HSE06 ΔSCF on r2SCAN+rVV10 geometries gives a C atom (in C10H14IrO4; bonded to H and 2 C; C-C 1.40 to 1.42 Å) of the adsorbed product of the step O-H* + Ir(acac)3 → O-Ir(acac)2* + Hacac on hydroxylated α-Al<sub>2</sub>O<sub>3</sub>(0001) surface with 15.3 bridging OH groups per nm² (θ = 0.73 nm⁻²) (remark: not checked against measurements; the product may have lower forms) a core-level C 1s binding-energy shift (relative to C bonded to H and 2 C in gaseous Ir(acac)3) of -1.61 eV.